First-principles data

Compound	Space group	Case	Method	Average distance between the defect Si atom and 3 neighboring O atoms [Å]	N-O bond distance at the defect site [Å]	Total spin moment m$_{spin}$ [Bohr magnetons]
polar orthorhombic hafnium(IV) oxide	Pca2$_{1}$	complex formed by a N dopant on an O site and a Si dopant on a Hf site, charge +1, at a 3-fold site of O, C1 symmetry	DFT (r2SCAN)	1.679	1.546	0